scission of chemisorbed CH2OH into adsorbed CHOH and adsorbed H on CsCl-type RuSi(110) with Ru/Si termination / harmonic transition-state theory on rev-vdW-DF2 (remark: this method missed its lab check on barriers) / log10 of the forward rate constant in s⁻¹ (200 °C): 7.5 / log10 of the forward rate constant in s⁻¹ (300 °C): 8.5 / log10 of the forward rate constant in s⁻¹ (400 °C): 9.2 / log10 of the backward rate constant in s⁻¹ (300 °C, per site at unit coverages): 7.5
gaseous AlH2(NHMe), name: dihydrido(methylamido)aluminium / ωB97M-V//ωB97X-D3(BJ) (remark: not checked against measurements) / adiabatic ionization energy: 8.65 eV
wz-Al0.75Sc0.25N with a cation-site Ga concentration of 50%, no applied stress, one quasirandom Ga24Sc12Al12N48 supercell, lowest-energy route found for polarity inversion of 48 f.u., path unconstrained / PBEsol (remark: not checked against measurements) / switching barrier: 84.8 meV per formula unit
InCl3 + HI → InCl2I + HCl (gas-phase protonolysis) / ωB97M-V//ωB97X-D3(BJ) / Eckart tunneling factor at the highest transition state (100 °C): 1 / Eckart tunneling factor at the highest transition state (200 °C): 1 / Eckart tunneling factor at the highest transition state (300 °C): 1 / Eckart tunneling factor at the highest transition state (400 °C): 1
breakup of the free RhCl⁺ molecular ion into atomic rhodium and Cl⁺ / ωB97M-V//ωB97X-D3(BJ) (remark: not checked against measurements; a ground state's spin is unsure; an atom's spin-orbit lowering may be too small) / dissociation energy at 0 K: 7.70 eV
AlSb (F-43m), γ-line for a rigid shift of 1/2[1-10] on the (110) plane / PBEsol on r2SCAN geometries (remark: not checked against measurements) / unstable stacking fault energy (also relaxed sideways): 871 mJ/m²
gas-phase dissociation SnEtCl2 → SnEtCl + Cl / ωB97M-V//ωB97X-D3(BJ) (remark: not checked against measurements) / bond dissociation energy at 0 K: 2.63 eV
an isolated pair of neutral Br and Tc atoms, lowest electronic state found, positive if the Tc end is positive / scalar-relativistic r2SCAN / dipole moment (0.7 Å apart): -2.42 D / dipole moment (0.8 Å apart): -2.41 D / dipole moment (0.9 Å apart): -1.58 D / dipole moment (1 Å apart): -0.39 D / dipole moment (1.1 Å apart): -1.55 D / dipole moment (1.2 Å apart): -1.36 D
amorphous InGaZnO4 with a low mass density of 5.24 g cm⁻³, In atom (bonded to 5 O; 3.85 Å from the defect) at an O vacancy holding one H (charge +1; as H on metal; the missing O was bonded to 2 Ga and 1 Zn; nearest metals Ga at 1.8 Å, Ga at 2.1 Å, Zn at 2.7 Å, In at 3.6 Å and In at 3.9 Å) / r2SCAN (remark: such values missed their lab check, which had only other elements; a learned potential made the glass) / quadrupole coupling C_Q of ¹¹⁵In: -212 MHz / field-gradient asymmetry η: 0.48
C2 adspecies on the Si termination of NiSi2(111) / rev-vdW-DF2 / shortest bond from adsorbate C to surface Si: 1.85 Å / shortest bond from adsorbate C to surface Ni: 2.20 Å / C-C bond length within the adsorbate: 1.27 Å
amorphous Al2O3 film surface with an areal OH density of 7.2/nm², reaction [C6H4N3]* + Mo(CO)6 → [C6H4N3]Mo(CO)5* + CO at a full inhibitor layer of benzotriazole (bound by benzotriazole + OH* → C6H4N3* + H2O; 3.6 per nm²), less one molecule per cell,, 1.11 nm² supercell / r2SCAN+rVV10 (remark: an unconfirmed saddle; one patch of a glass that a learned potential made; the slab has a lower form) / Bader charge of the reacting N atom at the transition state: -0.67 e / Bader charge of the reacting Mo atom at the transition state: 1.46 e / Bader charge of the reacting C atom at the transition state: 1.12 e
HfO2 on (001)-oriented Si, O atom (bonded to 3 Hf at 2.06 to 2.15 Å; 3.7 Å from the defect's centre; 2.6 Å into the amorphous HfO2 from the interface) at an O vacancy (charge 0; 4.2 Å into the amorphous HfO2 from the interface) in a stack / r2SCAN ΔSCF on HSE06 geometries (remark: atoms' shifts narrowly missed their lab check; one small model of the interface) / core-level O 1s binding-energy shift (relative to the mean line inside the amorphous HfO2 without the defect): -0.33 eV
electron-induced fragmentation of a free Cd(OH) molecule into a singly charged cadmium cation, neutral OH and 2 outgoing electrons / PBE0-D3(BJ)//ωB97X-D3(BJ) (remark: not checked against measurements) / thermochemical threshold energy at 0 K: 10.13 eV
dissociation of WCl5(NH2) into WCl4(NH2) and Cl in the gas phase / B2GP-PLYP-D3(BJ)//ωB97X-D3(BJ) (remark: not checked against measurements) / bond dissociation energy at 0 K: 2.11 eV
O_i in a-In-Ga-O (In:Ga = 1:2), at a site where it relaxes in charge state 0 to a peroxide ion, with O–Ga bonds of 1.88 and 2.12 Å on one O and 2.00 and 2.01 Å on the other / HISS (remark: a learned potential made the glass; not checked against measurements, and a related check on crystals missed; one site in one model; includes a lasting rearrangement of the glass) / transition level below conduction band (0/-2): 1.94 eV / transition level above valence band (0/-2): 2.07 eV
the gas-phase dissociative ionization e⁻ + CF2=CH → CF2C⁺ + H + 2 e⁻, parent molecule: 2,2-difluorovinyl radical / B2GP-PLYP-D3(BJ)//ωB97X-D3(BJ) (remark: not checked against measurements) / thermochemical threshold energy at 0 K: 15.14 eV
gas-phase ion-pair formation e⁻ + ZnH(SMe) → ZnH⁺ + SMe⁻ + e⁻ / ωB97M-V//ωB97X-D3(BJ) (remark: not checked against measurements) / thermochemical threshold energy at 0 K: 9.37 eV
amorphous mixed oxide of indium, gallium and zinc in the atomic proportions 2:1:1, Ga atom (bonded to 4 O; 3.68 Å from the defect) at interstitial H (charge -1; as H on metal; nearest metals Ga at 1.6 Å, In at 2.1 Å, Ga at 2.9 Å, Ga at 3.3 Å and Ga at 3.7 Å) / LAK on r2SCAN geometries (remark: such values missed their lab check; a learned potential made the glass; usually not the lowest form at this charge; includes a lasting rearrangement of the glass; the sign means little, as η is near 1) / quadrupole coupling C_Q of ⁷¹Ga: -14.0 MHz
dissociative (e,2e) reaction of gas-phase LaBr leading to Br⁺ and atomic La / r2SCAN-D4//ωB97X-D3(BJ) (remark: not checked against measurements; includes a large, rough spin-orbit shift; a ground state's spin is unsure; an atom's spin-orbit lowering may be too small) / thermochemical threshold energy at 0 K: 16.31 eV
polar orthorhombic (Pca21) Hf0.5Zr0.5O2 with Ga on 12.5% of the cation sites and compensating vacancies on 3.12% of the O sites, (001) film at 0% biaxial strain, one quasi-random Hf14Zr14Ga4O62 cell / r2SCAN (remark: not checked against measurements; the polar phase is strongly distorted) / lattice constant a: 5.272 Å / lattice constant b: 5.027 Å / lattice constant c: 5.075 Å
AlN(0001) with its top Al layer fully capped by NH2 and NH3 in a 3:1 ratio, Zr atom (bonded to 4 Cl, and to 3 N of the surface) of intact adsorbed ZrCl4, θ = 1.00 nm⁻² / r2SCAN on r2SCAN+rVV10 geometries (remark: the slab has an unscreened polarization field) / Bader charge of Zr (ground state): 2.45 e / Bader charge of Zr (with the core hole, counting its charge): 2.35 e / adsorbate's gain of Bader electrons with the core hole (which overstates the charge transfer): 0.44
aqueous oxidation of the Ge-H bond of GeH(GeH3)2-H (a cluster model of germanium) by H2O2 with HF, extra explicit H2O: 3, etchant: 1 M and preassociated, oxidation: single-step / ωB97M-V/SMD//B3LYP-D4 (remark: this method missed its lab check) / electronic energy of the reactant complex relative to the separated reactants: -22.0 kJ/mol / electronic energy of the product complex relative to the separated reactants: -411.3 kJ/mol
hydroxylated (10-10) facet of hexagonal wurtzite ZnO holding 3.0 H2O molecules per nm² alongside 3.0 terminal and 3.0 bridging OH groups per nm², band of the symmetric O-H stretch of hydrogen-bonded OH2 bonded to Zn (4 modes per cell), cell area 1.3 nm² / PBEsol (remark: not checked against measurements; rough, from few k-points) / infrared intensity (per cell, summed over both in-plane directions): 9700 km/mol
single Ga atom on freestanding 1H-NbS2 monolayer with an S divacancy formed by removing the top and bottom S atoms of one column / r2SCAN+rVV10 on rev-vdW-DF2 geometries (remark: not checked against measurements; noisy, as this method makes the sheet falsely magnetic) / barrier to pass through the sheet from where it lands: 1.45 eV